Q: What does r²SCAN give for an O atom (bonded to 1 In, 1 Ga and 1 Zn; 3.92 Å from the defect) at an O vacancy holding one H (charge +1; as H on metal; the missing O was bonded to 1 Ga and 2 Zn; nearest metals Ga at 1.6 Å, Zn at 2.0 Å, Zn at 2.1 Å, Zn at 3.4 Å and Ga at 3.6 Å) in amorphous InGaZnO4 of low density (5.24 g/cm³) (remark: not checked against measurements; a learned potential made the glass; without the cell's charged background, about 0.2 eV higher per unit of positive charge; with the core hole its sign may differ)?
A: The initial-state contribution to the O 1s binding energy shift from the average over O atoms in the defect-free film is -0.43 eV and the O 1s BE shift (initial state only, same atom, defective minus pristine) is -0.27 eV.

Q: What does r²SCAN on r²SCAN+rVV10 geometries give for a surface Cu atom (bonded to 9 Cu, and to N of the adsorbate; 0.1 Å above the adsorbate-free surface's top heavy atom; one of 2 alike) beside intact adsorbed MeNHNH2 on bare Cu(111) (coverage 1.14 per nm²)?
A: The ground-state QTAIM charge of Cu is 0.14 e and the Bader charge on Cu in the core-hole state, including the charge of the hole is 0.64 e.

Q: What does rev-vdW-DF2 give for SiH4 on clean Ta(110) (coverage 0.81 per nm², reacted: split into SiH (on Ta) and 3 × H (on Ta), 3 Si-H bonds opened) (remark: the same calculation in r2SCAN+rVV10 missed its lab check)?
A: The reactive chemisorption energy, gas-phase reference (negative = exothermic) is -3.95 eV.

Q: What does r²SCAN+rVV10 give for the polar Pca2₁ phase of ZrO2 with 3.12 cat.% Zn and compensating vacancies on 1.56% of O sites ((111) film, 0% biaxial strain, one Zr31ZnO63 SQS)?
A: The effective coordination number of zinc is 5.0, the average first-shell bond length of Zn is 2.084 angstrom, the effective coordination number of zirconium is 6.7, the average first-shell bond length of Zr is 2.143 angstrom, the effective coordination number of oxygen is 3.4 and the average first-shell bond length of O is 2.141 angstrom.

Task: estimate the r²SCAN+rVV10 result for the reaction Zr* + 4 F* + 2 Hhfac(g) → ZrF2(hfac)2(g) + 2 HF(g) at the added Zr atom (originally bonded to 6 F) on β-ZrF4(100) + 1 ZrF4 unit (1.54 nm^2 surface supercell) (remark: this method missed its lab check on which materials etch).
Answer: ΔE_rxn per atom removed (overall reaction) 1.62 eV

Q: What does r²SCAN give for Zn on B's site in c-BN (in its lowest form at each charge) (remark: not checked against measurements)?
A: The isotropic elastic dipole in charge state -1 with the Fermi level at the VBM (positive for lattice expansion) is 24.3 eV.

Task: estimate the r²SCAN result for an extra La atom in hydrogenated amorphous silicon carbide (SiC:H) with 42% H (charge state +1, EF at midgap, averaged over the lowest-energy site of each cell) (remark: not checked against measurements; the glass is a bond-switching model).
Answer: solution energy with bulk lanthanum as the reference state 0.27 eV and solution energy referenced to the isolated La atom -3.66 eV

Q: What does B2GP-PLYP-D3(BJ)//ωB97X-D3(BJ) give for the gas-phase dissociative electron attachment e⁻ + ZrCl3(OMe) → ZrCl2(OMe)⁻ + Cl (remark: not checked against measurements)?
A: The thermochemical reaction threshold ΔE(0 K) is 4.13 eV.

Task: estimate the GGA-PBEsol result for titanium-doped Hf0.5Zr0.5O2 in the polar Pca2_1 phase, Ti on 6.25% of cation sites ((111) layer strained biaxially by +2%, random alloy modelled by a single Hf15Zr15Ti2O64 SQS, no domain walls, long axis as 1 and polarization direction as 3, fluorite taken as the nonpolar reference) (remark: not checked against measurements).
Answer: piezoelectric modulus e33 -1.78 C m⁻², piezoelectric modulus e31 -3.29 C m⁻², piezoelectric modulus e32 -2.21 C m⁻², piezoelectric modulus e15 -0.65 C m⁻² and piezoelectric modulus e24 0.67 C m⁻²

Q: What does r²SCAN+rVV10 give for a substrate-free HfO2 film 5 cation layers thick, cut parallel to the (111) plane of the monoclinic P21/c crystal (bare 2×1 slab) (remark: not checked against measurements; the k-mesh can miss a band edge)?
A: The EA (bulk band edge, mean of both faces) is 2.81 eV.

Q: What does transition-state theory on r²SCAN on r²SCAN+rVV10 geometries give for one Kr atom in BPSG oxide with atomic ratios B/Si = 3/14 and P/Si = 2/14 (simulation cell Si28B6P4O75) (remark: not checked against measurements; the glass is a bond-switching model; uncertain by an order of magnitude or more; a real film may be far more permeable; in some cells counted from a lower form of the glass)?
A: The log10 of the permeability coefficient in mol/(m·s·Pa) at infinite dilution and 25 °C, median over 5 simulation cells is -45.6, the log10 of the permeability coefficient in mol/(m·s·Pa) at infinite dilution and 200 °C, median over 5 simulation cells is -34.0, the log10 of the permeability coefficient in mol/(m·s·Pa) at infinite dilution and 400 °C, median over 5 simulation cells is -28.1 and the log10 of the permeability coefficient in mol/(m·s·Pa) at infinite dilution and 900 °C, median over 5 simulation cells is -22.1.

Q: What does rev-vdW-DF2 give for Hf(NH2)I2* → HfI2* + NH2* on Hf/N-terminated HfN(100) (remark: this method missed its lab check)?
A: The forward activation barrier from the adsorbed reactant is 1.10 eV.